Simulation summary

According to DD-r2SCAN, a fluorine atom occupying an oxygen lattice site (F_{O}) in cassiterite (tin dioxide) (ground-state structure at each charge state q) (remark: not checked against measurements) has a lowest principal value of the force dipole tensor at defect charge q = +1, Fermi level at the top of the valence band (positive when it dilates the crystal) of -5.2 eV, an elastic dipole P_mid (intermediate eigenvalue, positive for outward expansion of the crystal), charge +1, E_F = VBM of 2.4 eV and a largest principal value of the elastic dipole tensor in charge state +1 with the Fermi level at the VBM (positive for lattice expansion) of 6.2 eV.

At the RPBE level, the fcc Rh(111)/Cl/fcc Rh(111) junction with 7.1 Cl atoms per nm² (listed bottom first, close-packed rows parallel across the junction, the two leads twinned) (remark: the same calculation in r2SCAN missed its lab check; an idealized interface) shows an interface-stack work of separation, weakest plane of 0.69 J/m².